First-principles data

Formula  Symmetry  System  Method  Result
Li2Zn3P2H2  P4_2/nmc, tetragonal  -  r2SCAN meta-GGA  magnetic moment 0.00 μB/atom
Ti2V  P-3m1  (11-20) surface  r2SCAN+D4  γ_surf 2.13 J m-2
CrGe2  I4/mcm, tetragonal  double counting: fixed, bands: pbesol, kelvin: 600  PBEsol+DMFT at 600 K with a fixed double counting  percentage of magnetic-ion-derived states at the poorer edge of the DMFT gap Eg, reported as 0 if Eg is zero or set by a wide band 0.00 %
CaY2Ag2O5  P2_1/m, monoclinic  -  r2SCAN meta-GGA  ΔEf -2.62 eV per atom
NiOs2O6  P42/mnm  -  r2SCAN meta-GGA  bulk modulus B 231 GPa
magnesium tellurite  Pbca, orthorhombic  -  r2SCAN+rVV10  calculated density 4.66 g/cc; formation energy ΔEcp relative to the most competing phases 23 meV per atom; E_coh 4.51 eV per atom
La2TiN3  Immm  -  r2SCAN meta-GGA  ΔEf -1.52 eV per atom
Se2Br  Pnma, orthorhombic  -  r2SCAN+rVV10  ΔEf -0.05 eV per atom
Sr2RuNbO6  P6_3/mmc, hexagonal  -  r2SCAN+DMFT at 600 K, paramagnetic  largest DMFT instantaneous on-site magnetic moment (z component) 1.25 μ_B; largest dynamically screened local magnetic moment along a single axis in the paramagnetic phase (DMFT) 0.00 μ_B
cubic potassium hexahydridosilicate  Fm-3m, cubic  (110) surface plane  r2SCAN meta-GGA  γ_surf 0.25 J m-2
CoWO3(CO3)  R3, rhombohedral  -  r2SCAN+U+rVV10  ΔEf -1.67 eV per atom
YBiHfO5  Pbca, orthorhombic  -  r2SCAN+rVV10  magnetic moment 0.00 μB/atom